{"formula": "Ti2VMo2", "sg": "No. 166", "xc": "HSE06 hybrid DFT", "near-Fermi-level density of states (DOS, window half-width ≈ 0.2 eV) [states/eV per atom]": 0.918}
{"formula": "CaS2 (calcium disulphide)", "sg": "No. 33", "xc": "HSE06+D3(BJ)", "calculated E_gap [eV]": 3.22}
{"formula": "ordered LiVSe1.5S0.5", "sg": "No. 156", "xc": "GGA-PBEsol", "calculated E_gap [eV]": 0.34}
{"formula": "CoNi4", "sg": "No. 87", "xc": "HSE06 hybrid DFT", "near-Fermi-level density of states (DOS, window half-width ≈ 0.2 eV) [states/eV per atom]": 0.282, "spin polarization around the Fermi energy [%]": -32.29, "largest single-site spin moment (m_max) [μB]": 2.131}